Q: What does HSE06 give for NaLi$_{2}$Sc$_{6}$Nb$_{3}$N$_{12}$ (Fmm2)?
A: The mean distance from Na to its 6 nearest neighbours is 2.346 Å.

Task: estimate the r2SCAN result for potassium sodium gallium telluride (K$_{2}$NaGa$_{3}$Te$_{6}$) (C2/m).
Answer: mean distance from Na to its 6 nearest neighbours 3.390 Å and mean distance from K to its 6 nearest neighbours 3.455 Å